[r²SCAN] grain-boundary diffusion of B along the Σ11 (113)[1-10] symmetric tilt boundary of fcc Cu (remark: this method missed its lab check): activation energy including any defect formation (along [1-10]) = 1.70 eV, activation energy including any defect formation (along [33-2]) = 1.70 eV, activation energy in the easiest direction minus the bulk's = 0.74 eV, activation energy in the easiest direction minus the bulk's, plus the segregation energy = -0.45 eV
[RPBE] Ir self-diffusion along the coincidence interface of Ir(111) with bcc Ta(110), matched at 6:5 surface cells, rotated by 19.5°, Ta strained by 0.8% and -1.3% (remark: the same calculation in r2SCAN missed its lab check; an idealized interface; metastable, as the host can rebuild around the defect): activation energy including any defect formation (along [-101]) = 2.72 eV, activation energy including any defect formation (along [1-21]) = 2.77 eV
[PBEsol] Mo diffusion along the Σ3 (111)[1-10] symmetric tilt grain boundary in fcc Rh (remark: the same calculation in r2SCAN missed its lab check): activation energy including any defect formation (along [1-10]) = 3.77 eV, activation energy including any defect formation (along [11-2]) = 3.77 eV, activation energy in the easiest direction minus the bulk's = -0.46 eV, activation energy in the easiest direction minus the bulk's, plus the segregation energy = -0.52 eV
[RPBE] diffusive transport of hafnium along the Rh(111)/TiN(111) coincidence interface (TiN terminated by Ti), 16:13 lattice match, 13.9° rotation, strains of -0.4% and -0.4% in TiN (remark: the same calculation in r2SCAN missed its lab check; an idealized interface; metastable, as the host can rebuild around the defect): activation energy including any defect formation (along [-101]) = 2.95 eV, activation energy including any defect formation (along [1-21]) = 2.95 eV, activation energy in the easiest direction minus the bulk's = -0.33 eV, activation energy in the easiest direction minus the bulk's, plus the segregation energy = -0.32 eV
[RPBE] H diffusion along the Σ3 (112)[1-10] symmetric tilt grain boundary in bcc W (remark: the same calculation in r2SCAN missed its lab check): activation energy including any defect formation (along [1-10]) = 0.49 eV, activation energy including any defect formation (along [11-1]) = 0.54 eV, activation energy in the easiest direction minus the bulk's = 0.29 eV, activation energy in the easiest direction minus the bulk's, plus the segregation energy = -0.31 eV
[RPBE] N diffusion along the Σ3 (112)[1-10] symmetric tilt grain boundary in bcc Ta (remark: the same calculation in r2SCAN missed its lab check): activation energy including any defect formation (along [1-10]) = 1.84 eV, activation energy including any defect formation (along [11-1]) = 1.82 eV, activation energy in the easiest direction minus the bulk's = 0.43 eV, activation energy in the easiest direction minus the bulk's, plus the segregation energy = 0.05 eV
[r²SCAN] Si diffusion along the coincidence interface of Rh(111) with Si-terminated 3C-SiC(111), 4:3 lattice match, 30° rotation, strains of 0.7% and 0.7% in SiC (remark: this method missed its lab check; an idealized interface): activation energy including any defect formation (along [-101]) = 2.34 eV, activation energy including any defect formation (along [1-21]) = 2.34 eV, activation energy in the easiest direction minus the bulk's = -0.52 eV, activation energy in the easiest direction minus the bulk's, plus the segregation energy = -0.63 eV
[r²SCAN] O diffusion along the coincidence interface of Cu(111) with O-terminated α-quartz SiO2(0001), matched at 4:1 surface cells, rotated by 0°, SiO2 strained by 2.8% and 2.8% (remark: this method missed its lab check; an idealized interface; may depend on the cell's width): activation energy including any defect formation (along [1-21]) = 1.09 eV, activation energy in the easiest direction minus the bulk's = 0.44 eV, activation energy in the easiest direction minus the bulk's, plus the segregation energy = -0.75 eV